Crystal, Space group, System, Theory, Remark, Substitutional energy [eV]
Hf2InN, R-3m, "P substituting for N, 1 in 7", DFT (LDA), doubtful: it includes the strain energy of another functional's geometry, 3.16
TaNbAsP, P1, "Ge replacing P (next to 2 Nb and 4 Ta), 1-in-12 replacement", DFT-HSE06, -, 1.81